Task: estimate the HSE12s result for the (100) surface of orthorhombic Li₃ClI₂ (space group Imm2, No. 44) (4.3 Å thick layer).
Answer: ionization potential (IP) 7.6 eV